Q: What does DFT-PBEsol give for intermetallic Nb3Cu2AuZn6 [Cmmm]?
A: The bulk modulus B is 150 GPa.

Task: estimate the DFT-PBEsol result for Y2SiGeO7 [P21/m].
Answer: bulk modulus B 105 GPa

Task: estimate the DFT-PBEsol result for Y3HfO (yttrium hafnium oxide) [Pm-3m].
Answer: bulk modulus B 83 GPa

Q: What does DFT-PBEsol give for Mn2AlSi [P4/mmm]?
A: The bulk modulus B is 197 GPa.